Calculated properties

monoclinic ZrSnO4 (zirconium tin oxide) (C2/c) was studied in DFT-r2SCAN, where its enthalpy of formation equals -2.74 eV per atom.

Within DFT-PBEsol, orthorhombic EuCuGa2 intermetallic (Cmcm) is found to have an enthalpy of formation of -0.46 eV per atom.

monoclinic Ti3RhCo2Ir6 intermetallic (P2/m) was studied in DFT-r2SCAN, where its enthalpy of formation equals -0.63 eV per atom.

orthorhombic Hf3Ti9Ga4N2 (hafnium titanium gallium nitride) (Fmmm) was studied in rMS-RPBEl (remark: doubtful: it includes the strain energy of another functional's geometry), where its enthalpy of formation equals -0.63 eV per atom.

monoclinic ZrCoSi (zirconium cobalt silicide) (P2_1/m) was studied in DFT-PBEsol, where its enthalpy of formation equals -0.90 eV per atom.

Within r²SCAN+rVV10, rhombohedral sodium manganese trichloride (R-3) is found to have an enthalpy of formation of -1.87 eV per atom. Measurements on NaMnCl3 (R-3) find a formation enthalpy of -214.5 kcal/mol (298 K, solution calorimetry).

Within DFT-HSE06, monoclinic Hf2RuAu6 intermetallic (C2/m) (remark: doubtful: it includes the strain energy of another functional's geometry) is found to have an enthalpy of formation of -0.41 eV per atom.

Within DFT-PBEsol, Co2PtNiAl2 (P4mm) is found to have an enthalpy of formation of -0.43 eV per atom.

rhombohedral ScInS2 (scandium indium sulfide) (R-3m) was studied in DFT-r2SCAN, where its enthalpy of formation equals -1.51 eV per atom.

monoclinic Rb3LuSc2Po6 (C2/m) was studied in r²SCAN+D3(BJ)-ATM+SOC, where its enthalpy of formation equals -1.13 eV per atom.

Within DFT-PBEsol, monoclinic Nb2V2C3 (niobium vanadium carbide) (C2/m) is found to have an enthalpy of formation of -0.65 eV per atom.

Within DFT (LDA), rhombohedral In4Bi3SbO8 (R-3m) (remark: doubtful: it includes the strain energy of another functional's geometry) is found to have an enthalpy of formation of -1.49 eV per atom.

Within BEEF-vdW, orthorhombic Rb2VCl3F (Immm) (remark: not the ground state; doubtful: it includes the strain energy of another functional's geometry) is found to have an enthalpy of formation of -2.05 eV per atom.

Within PET-OMat-S (machine-learned potential), orthorhombic La6ZnIn5 intermetallic (Cmmm) is found to have an enthalpy of formation of -0.48 eV per atom.

A sheet of Hf2Sn3Se10 (C2/m) (1 layer) was studied in rVV10, where its enthalpy of formation equals -0.55 eV per atom.

Within DFT-r2SCAN, Zn3Al2Te6 (R3) is found to have an enthalpy of formation of -0.56 eV per atom.